trigonal TiNb2Si2C5 [P3m1] by r²SCAN → calculated density 4.684 g/cm³, mean nearest-neighbor separation 1.977 Å, length of lattice vector a 3.240 Å, unit cell dimension c 13.64 Å, average Ti-site bond length (4 nearest neighbors) 2.022 Å
tetragonal Fr2K2OCl2 [I4/mmm] by r²SCAN → ε_s 8.2